{"formula": "α-cristobalite SiO2(101) with 4.9 single silanols per nm²", "case": "band of the O-H stretch of OH bonded to Si and Zr (one mode per cell) at the reacting site before the step Zr-O-H* + Hf(NMe2)4 → Zr-O-Hf(NMe2)3* + HNMe2 (earlier: ZrCl4 binds at O-H and loses Cl as HCl, then H2O replaces the grafted group's Cl with OH, releasing HCl (three times)), 1.6 nm² cell", "xc": "GGA-PBEsol", "remark": "such values missed their lab check in r2SCAN+rVV10", "harmonic wavenumber [cm-1]": 3548}